Calculated properties

At the r²SCAN level, monoclinic HfPt8Cu2 intermetallic [C2/m, No. 12] shows a magnitude of e²qQ/h at the Cu site of 5.03 MHz and a highest NQR transition frequency for Cu of 2.77 MHz. At the r²SCAN level, tetragonal ordered Sr0.5Ca0.5B6 [P4/mmm, No. 123] shows a ΔEf of -0.50 eV atom⁻¹. According to r²SCAN, tetragonal TiV5Ga2 intermetallic [P-4m2, No. 115] has an electronic density of states at the Fermi level N(EF) of 0.91 per eV per atom. At the r²SCAN level, La6TeO12 [R-3] shows an effective mass of holes in the a–b plane of 4.5 m_0 and a hole effective mass along c of 11 m_0.